Simulation summary

La-Co-Ni compound LaCo₃Ni₂ [Cmmm] by DFT-PBEsol (remark: doubtful: the cell and its end members may not have kept one structure) → formation energy referenced to the P6/mmm phases of LaNi₅ and LaCo₅ 22.28 meV/atom